Calculations on an N atom (in C4H12N2Si; bonded to 2 C and Si; N-C 1.38 to 1.46 Å, N-Si 1.74 Å) of the adsorbed product of the step O-SiH(NMe2)2* + H → O-SiH(NMe2)(NMeCH2)* + H2 (earlier: SiH(NMe2)3 binds at O-H and loses NMe2 as HNMe2) on hydroxylated α-cristobalite SiO$_2$(101) (single silanols, 4.9 OH/nm²) (θ = 0.61 nm⁻²) with r2SCAN on r2SCAN+rVV10 geometries (remark: the product may have lower forms) yield a ground-state q$_{Bader}$(N) of -1.57 e, a Bader charge of N with the core hole (hole charge included) of -1.34 e, an on-site spin magnetic moment μ$_s$ of N (ground state, no core hole) of 0.15 μB, a local spin moment of N in the presence of the core hole of 0.07 μB and a screening electrons gained by the adsorbate with the core hole (Bader count, which overstates charge transfer) of 0.11.
With PBE0-D3(BJ)/SMD//B3LYP-D4, we obtain for In–N bond cleavage in In(OH)$_2$(H$_2$O)-NHIn(OH)$_2$(H$_2$O) (a cluster model of InN) by H$_3$PO$_4$ in aqueous solution (3 additional explicit H₂O, etchant at 1 mol L⁻¹, path starting with binding of the new group at the metal center) (remark: this method missed its lab check; includes the metal's uptake of water; the metal may hold too few waters; forms with a further bridge, which can be much lower, were left out) a ΔG of the product complex vs. separated reactants (25 °C) of -78.7 kJ mol⁻¹.
Calculations on the reaction of adsorbed RhF$_6$ with adsorbed SiH$_3$ to form adsorbed RhF$_5$ and SiH$_3$F on silicon-terminated RhSi(011) (MnP-type structure with b < a < c) with optB88-vdW//rev-vdW-DF2 (remark: the same calculation in rev-vdW-DF2 missed its lab check; only an estimate, as no saddle converged) yield a reaction barrier referenced to the separately adsorbed reactants of 0.78 eV.
Calculations on an As-on-Ga substitution in GaSb with r2SCAN+rVV10 with HSE06 band edges (remark: an unsure finite-size correction) yield a zero-phonon transition energy for electron capture by the q = +1 defect of 0.44 eV.
With rev-vdW-DF2, we obtain for the reaction SiCl3* → SiCl2* + Cl* on Si-terminated NiSi2(111) a TS Si···Cl distance (bond cleavage) of 2.32 Å, an absolute value of the transition-state imaginary frequency, frozen slab of 79 cm⁻¹, a q$_{Bader}$(ads) at the TS of -0.31 e and a ΔE$_{ZPE}$‡ for the forward reaction of -0.03 eV.
With RPBE//rev-vdW-DF2, we obtain for SiH$_3$CH$_3$* → CH$_3$* + SiH$_3$* on the Si-terminated C49-TiSi$_2$(021) surface (a < c < b) an apparent activation energy relative to the gas-phase reactant of 1.94 eV.
Calculations on S segregated to the Σ7 (21$\bar{3}$0)[0001] symmetric tilt GB in hexagonal close-packed Ru (solute coverage of 1.64 nm⁻²) with GGA-PBEsol (remark: the same calculation in r2SCAN missed its lab check) yield an E$_{seg}$ at the most stable site (reference: most stable site in bulk Ru, negative = bound) of -2.41 eV.
With ωB97M-V//ωB97X-D3(BJ), we obtain for the gas-phase dissociation SiMeF⁺ → SiF + CH3⁺ (remark: not checked against measurements) an energy of dissociation at 0 K of 4.23 eV.
With r2SCAN+rVV10, we obtain for the reaction O-H* + HfCp(NMe2)3 → O-Hf(C5H5)(NMe2)2* + HNMe2 (HfCp(NMe2)3 = (cyclopentadienyl)tris(dimethylamido)hafnium) at a full inhibitor layer of iodoethane (bound by EtI → C2H5* + I*; 1.7 per nm²) on amorphous HfO2 with 6.7 OH per nm² (1.19 nm² cell) (remark: not checked against measurements; a spectator ligand has slipped on or left its metal; one patch of a glass that a learned potential made) a reaction energy before product desorption, relative to the separated reactants of -1.09 eV.
Calculations on the reaction Si2H5* + H* → SiH2* + SiH4(g) (elimination from an adsorbed fragment; the group's SiH3 leaves with the other site's H, and its Si atom bonds to that site) at two bonded surface atoms (Ge-Si2H5 and Ge-H) on Si(110) with all other surface sites terminated by H (1.25 nm² supercell) with transition-state theory on HSE06-D3(BJ)//r2SCAN+rVV10 with a CCSD(T) cluster correction (remark: not checked against measurements; a lower path may exist) yield a log10 of the barrier-crossing rate constant (k in s⁻¹) at 400 °C of -6.7, a log10 of the barrier-crossing rate constant (k in s⁻¹) at 600 °C of -1.9, a log10 of the barrier-crossing rate constant (k in s⁻¹) at 800 °C of 1.1 and a log10 of the barrier-crossing rate constant (k in s⁻¹) at 1000 °C of 3.1.
Calculations on the formation of the NH$_3$⁺/Ir(CO)⁻ ion pair in electron collisions with free Ir(CO)(NH$_3$) molecules with CCSD(T)//ωB97X-D3(BJ) (remark: not checked against measurements; includes a large, rough spin-orbit shift) yield a thermochemical threshold E$_{th}$(0 K) of 10.48 eV.
Calculations on a parallel bilayer of InSe in AbbA AbbA stacking (stacking listed bottom to top, anions in uppercase) with rev-vdW-DF2 (remark: not checked against measurements; sensitive to the choice of valence shells) yield a ΔE vs. AbbA BccB stacking of 89.45 meV per unit cell and a van der Waals gap (distance between facing atomic planes) of 3.776 Å.